Simulation summary

Q: What does r2SCAN+rVV10 give for the reaction MoO2Cl* → MoO2* + Cl* (further dissociation; following MoO2Cl2 → MoO2Cl* + Cl*; the grafted Mo is bonded to three Rh of the surface) on bare Rh(111) (0.99 nm² cell) (remark: r2SCAN+rVV10's magnetism here may be an artefact)?
A: The Bader charge of the reacting Rh atom at the transition state is 0.05 e, the Bader charge of the reacting Mo atom at the transition state is 1.96 e and the Bader charge of the reacting Cl atom at the transition state is -0.45 e.